Calculated properties

DFT (r2SCAN) predicts that CaBe3O4 in Ama2 has a crystal density of 2.83 g/cm3, an energy relative to competing phases of 65 meV/atom and a cohesion energy of 6.08 eV/atom.

DFT (r2SCAN) gives Ba2TaSbO6 in Fm-3m a crystal density of 7.22 g/cm3, an energy relative to competing phases of 126 meV/atom and a cohesion energy of 5.86 eV/atom.

DFT (r2SCAN) gives Y3Zr7Si6 in Pm a crystal density of 5.39 g/cm3, a cohesion energy of 5.82 eV/atom and a total DOS at the Fermi energy of 0.579 per eV per atom.

r²SCAN+U predicts that beta-cobalt oxyhydroxide has a crystal density of 5.03 g/cm3. Measurements on it find a density of 4.6 g/cm³.